Task: estimate the r2SCAN meta-GGA result for C incorporated on the O sublattice (C_O) in quartz (silicon dioxide) (space group P3221) (defect charge of -2).
Answer: Si Bader charge (one atom, 0.2 Å from the defect center) 3.11 e, mean Bader charge per atom for 2 O atoms lying 1.7 Å from the defect center -1.62 e, O Bader charge (one atom, 1.8 Å from the defect center) -1.62 e, Si Bader charge (one atom, 2.8 Å from the defect center) 3.21 e, mean Bader charge per atom for 2 Si atoms lying 2.9 Å from the defect center 3.10 e and O Bader charge (one atom, 3.2 Å from the defect center) -1.63 e

Task: estimate the r2SCAN on r2SCAN+rVV10 geometries result for a surface Si atom (bonded to H and 2 Si, and to F of the adsorbate; 0.1 Å above the adsorbate-free surface's top heavy atom) beside reacted hexafluorobutadiene (split into C4F5 (on Si) and F (on Si)) on 2×1-reconstructed Si(100) slab with both atoms of every dimer singly H-terminated (θ = 0.85 nm⁻²) (remark: other products may be lower).
Answer: Bader atomic charge q(Si) in the electronic ground state 1.43 e and Bader charge of Si with the core hole (hole charge included) 0.45 e

Task: estimate the r2SCAN meta-GGA result for interstitial H paired with interstitial O (H_i–O_i) in 4H-silicon carbide (4H polytype, charge state -1).
Answer: Si Bader charge (one atom, 0.2 Å from the defect center) 2.90 e, C Bader charge (one atom, 1.7 Å from the defect center) -2.71 e, mean Bader charge per atom for 2 C atoms lying 2.0 Å from the defect center -2.75 e, mean Bader charge per atom for 2 Si atoms lying 2.7 Å from the defect center 2.75 e, mean Bader charge per atom for 2 Si atoms lying 2.8 Å from the defect center 2.74 e and C Bader charge (one atom, 2.9 Å from the defect center) -1.50 e

Task: estimate the r2SCAN on r2SCAN+rVV10 geometries result for a surface Si atom (bonded to Si and 3 Ti, and to C of the adsorbate; 0.1 Å above the adsorbate-free surface's top heavy atom) beside intact adsorbed CO on bare C54-TiSi2(001) (coverage 0.64 per nm²) (remark: the thin slab distorts; the surface is metastable, as it has a lower form).
Answer: Bader atomic charge q(Si) in the electronic ground state 0.25 e and Bader charge of Si with the core hole (hole charge included) -0.41 e

Task: estimate the r2SCAN on r2SCAN+rVV10 geometries result for a Si atom (in SiH2; bonded to 2 H, and to N of the surface) of the adsorbed product of the step N-SiH3* + H → N-SiH2* + H2 (earlier: SiH3(NiPr2) binds at N-H and loses NiPr2 as HNiPr2) on β-Si3N4(0001) with 6.0 NH2 and 6.0 NH per nm² (coverage 0.67 per nm²) (remark: the product may have lower forms).
Answer: Bader atomic charge q(Si) in the electronic ground state 2.03 e and ground-state local spin moment of Si 0.25 Bohr magnetons

Q: What does r2SCAN on r2SCAN+rVV10 geometries give for a surface Si atom (bonded to 3 Co and 2 Si, and to N of the adsorbate; 0.1 Å above the adsorbate-free surface's top heavy atom; one of 2 alike) beside intact adsorbed Zr(NEtMe)4 on pristine CoSi2(111) terminated by a complete Si–Co–Si triple layer (θ = 0.91 nm⁻²)?
A: The Bader atomic charge q(Si) in the electronic ground state is 0.91 e and the Bader charge of Si with the core hole (hole charge included) is 0.06 e.